DFT results

crystal  symmetry  system  theory  remark  result
Ba3ZnNb2O9 (barium zinc niobate)  P-3m1  antisite Nb on the Zn sublattice (NbZn)  r²SCAN with HSE06 band edges  further charges may be stable  transition level ε(+3/+2) measured from the VBM 3.82 eV; transition level ε(+3/+2) measured down from the CBM 0.53 eV; transition level ε(+2/0) measured from the VBM 3.87 eV; transition level ε(+2/0) measured down from the CBM 0.49 eV
Ti5CoNi4  P4/mmm  -  r²SCAN + SOC  -  magnetocrystalline anisotropy coefficient -0.0057 MJ/m³; magnetocrystalline anisotropy energy -0.0048 meV per magnetic atom
ordered CoGa0.5Al0.5  Fm-3m  -  r²SCAN + SOC  -  magnetocrystalline anisotropy coefficient 0.17 MJ/m³; magnetocrystalline anisotropy energy 0.024 meV per magnetic atom
HgCd2O3  Imm2  -  DFT (r2SCAN)  -  EFG Vzz (Hg) 3.32 ×10²¹ V/m²; asymmetry parameter of the electric field gradient at Hg 0.01; abs(CQ) for Hg 31.1 MHz; frequency of the uppermost Hg NQR line 15.5 MHz
Ba6Ge2N  P21/c  -  DFT (r2SCAN)  -  2p orbital population per N atom (occupied states) 4.7; occupied N 2p band center relative to the valence band maximum -1.73 eV
In7Ga3Sn2  P2/m  -  DFT (r2SCAN)  -  ΔE_hull 91 meV per atom
SiO2 (101) (P41212) on a Ta2O5 (100) substrate  -  -  r²SCAN+rVV10  -  interfacial work of separation 2.03 J/m^2; interface dipole Δ -0.55 eV
AgAuF3  Pmmn  -  DFT (r2SCAN)  -  EFG Vzz (Au) -9.81 ×10²¹ V/m²; asymmetry parameter of the electric field gradient at Au 0.08; abs(CQ) for Au 130 MHz; frequency of the uppermost Au NQR line 64.9 MHz
Sr2GaTaO6 (strontium gallium tantalate)  I4/m  W replacing Ta (WTa), growth conditions giving the lowest defect formation energy  r²SCAN with HSE06 band edges  further charges may be stable  defect formation energy E^f for a mid-gap Fermi level -0.52 eV
BaLa2PtO5  P4/mbm  La on Ba's site  r²SCAN with HSE06 band edges  -  transition level ε(0/-1) measured from the VBM 3.03 eV; transition level ε(0/-1) measured down from the CBM 0.64 eV
Mg6GeO8  Fm-3m  native O interstitial (O_i)  r²SCAN with HSE06 band edges  -  transition level ε(-1/-2) measured down from the CBM 0.75 eV
AgPdTeO6  P-31c  -  DFT (r2SCAN)  -  TC 157 K; mean-field transition temperature TMF 199 K; Curie-Weiss temperature θCW 199 K; spin-wave stiffness constant D 442 meV Å²; magnetic exchange stiffness (Aex) 1.6 pJ/m
RbLuHgTe3  Cmcm  -  r²SCAN+rVV10  -  EFG Vzz (Hg) -12.6 ×10²¹ V/m²; asymmetry parameter of the electric field gradient at Hg 0.75; abs(CQ) for Hg 118 MHz; frequency of the uppermost Hg NQR line 64.5 MHz
monolayer TeO2 stacked on monolayer BiITe  -  -  HSE06 with a spin-orbit shift  -  calculated energy gap of BiITe 0.974 eV; calculated energy gap of TeO2 3.665 eV
Cs3AuCl2  Immm  197Au Mössbauer resonance  r²SCAN+rVV10  -  quadrupole splitting ΔEQ of Au 0.09 mm/s; EFG Vzz (Au) 0.84 ×10²¹ V/m²; asymmetry parameter of the electric field gradient at Au 0.50
Y2CoIrGa  Imm2  193Ir Mössbauer spectrum  DFT (r2SCAN)  -  quadrupole splitting ΔEQ of Ir -4.34 mm/s; EFG Vzz (Ir) -25.0 ×10²¹ V/m²; asymmetry parameter of the electric field gradient at Ir 0.89
ZnS (zinc sulfide)  P3m1  free holes  r²SCAN + SOC  -  peak τ-scaled power factor σS²/τ at room temperature 9.7 ×10¹⁰ W/(m K² s); peak τ-scaled power factor σS²/τ at 600 K 28 ×10¹⁰ W/(m K² s); peak τ-scaled power factor σS²/τ at 900 K 48 ×10¹⁰ W/(m K² s)
CaV2O4  R3m  -  r²SCAN + SOC  -  magnetocrystalline anisotropy coefficient 0.033 MJ/m³; magnetocrystalline anisotropy energy 0.0088 meV per magnetic atom
huntite CaMg3(CO3)4  -  absolute temperature 300 K  DFT (r2SCAN)  -  median heat-carrier speed 3.3 km s⁻¹
Sr3Au2Bi2  C2/m  197Au Mössbauer resonance  r²SCAN+rVV10  -  quadrupole splitting ΔEQ of Au 3.69 mm/s; EFG Vzz (Au) 34.7 ×10²¹ V/m²; asymmetry parameter of the electric field gradient at Au 0.02
Sr5IrAu  C2/c  -  DFT (r2SCAN)  -  abs(CQ) for Au 95.9 MHz; frequency of the uppermost Au NQR line 50.9 MHz
Sr2Hf3O8  C2/m  Nb replacing Hf (NbHf), 4h site at (0, 0.26, 0.5), under the most favorable growth conditions for the defect  r²SCAN with HSE06 band edges  -  E_form at the VBM (q = +1) -3.80 eV; E_form at the VBM (q = 0) 0.42 eV; E_form at the VBM (q = -1) 5.31 eV; E_form at the VBM (q = -2) 10.85 eV; E_form at the VBM (q = -3) 16.94 eV
C24H20BCs (cesium tetraphenylborate)  I-42m  -  r²SCAN+rVV10 and r²SCAN  -  e⁻ polaron eff. mass 3.0 m_0
Ba6IrO2  C2/m  -  r²SCAN+rVV10  -  density of states at the Fermi energy 0.44 per eV per atom
YZrPt  Pnma  -  DFT (r2SCAN)  -  EFG Vzz (Pt) 22.2 ×10²¹ V/m²; asymmetry parameter of the electric field gradient at Pt 0.12
theta-alumina  -  pair made of Hf replacing Al and the O vacancy (HfAl–VO)  DFT (r2SCAN)  Hf_Al–v_O(+3) is lower with its parts further apart  transition level ε(+3/+1) measured from the VBM 1.78 eV
YScCr2O6  R3  -  r²SCAN + SOC  -  magnetocrystalline anisotropy coefficient -0.050 MJ/m³; magnetocrystalline anisotropy energy -0.017 meV per magnetic atom
NiIr2Ge3  R-3c  -  DFT (r2SCAN)  -  EFG Vzz (Ir) -24.1 ×10²¹ V/m²; asymmetry parameter of the electric field gradient at Ir 0.00
NaAgOsCl6  P-31c  189Os Mössbauer resonance  DFT (r2SCAN)  -  signed quadrupole coupling constant (QCC) of Os 25.52 mm/s; EFG Vzz (Os) 35.8 ×10²¹ V/m²; asymmetry parameter of the electric field gradient at Os 0.12
Co3Ni2Ir3  C2/m  -  DFT (r2SCAN)  -  asymmetry parameter of the electric field gradient at Ni 0.04
Zr (0001) on a BP (111)B substrate  -  -  r²SCAN+rVV10  -  shortest film–substrate distance 2.09 angstrom; interface dipole Δ 0.08 eV
ordered Sn0.5Ge0.5O2  I41md  native Ge interstitial (Ge_i), growth conditions giving the lowest defect formation energy  r²SCAN with HSE06 band edges  further charges may be stable  E_form at the VBM (q = +2) -2.44 eV